r2SCAN+rVV10//rev-vdW-DF2 predicts that Si2Cl6 on Co/Si-terminated CoSi2(110) (remark: the same calculation in rev-vdW-DF2 missed its lab check) has an adsorption energy E_ads (negative = bound) of -0.68 eV and a formation energy referenced to gas-phase HCl, SiH4 and H2 of -5.60 eV.